Sr2SiO4 [Fddd]
functional: r2SCAN
ΔH_f: -3.25 eV atom⁻¹
experiment: Sr2SiO4 (orthorhombic, Pnma): formation enthalpy = -2305 kJ/mol (298 K)

AlHf2N MAX phase, neutral vacant nitrogen site (Vac_N), 32-atom supercell
functional: r2SCAN+SOC
electronic DOS in a window of about ±0.4 eV centered on the Fermi energy: 0.427 states/eV per atom

Pd2CuAl3 [P-3m1], (11-20) surface, 8.5 Å film
functional: HSE06
remark: doubtful: it includes the strain energy of another functional's geometry
surface energy per unit area: 1.29 J/m^2

AgPd5 [P4/mmm, no. 123], (101)-oriented surface, film thickness 10.7 Å
functional: PBEsol
E_vac − E_F: 4.90 eV

CdZnSn2As4 [I-4], neutral Zn vacancy, 40-atom cell
functional: vdW-DF3-opt1
calculated gap between the highest occupied and lowest unoccupied levels: 0.000 eV

Br2PtSe2 [C2/m, no. 12], isolated sheet, 2 ML
functional: HSE06+D3
cleaving energy: 0.22 J/m^2

VTaC2 [C2/m], (100) surface, 6.5 Å film
functional: r2SCAN
surface energy per unit area: 1.54 J/m^2

ordered Cd0.2Hg0.8S0.2Se0.8 [Imm2, no. 44]
functional: r2SCAN+D4
V/N: 28.4 Å^3/atom